crystal & space group & system & theory & remark & vertical optical transition energy for hole ionization at q = +1 [eV] \\
\hline
monoclinic ZrO2 & P21/c & Pb on Zr's site, net spin 1 μB at charge +1 and 0 μB at charge 0 & HISS & the host also self-traps holes; such values missed their lab check & 2.21 \\